First-principles data

1. Pd6FeMn [Fm-3m], cell parameters taken from MnFeNi6: DFT (LDA) DOS near EF (about ±0.2 eV) 0.971 states/eV per atom, maximum site-projected spin moment 2.953 μB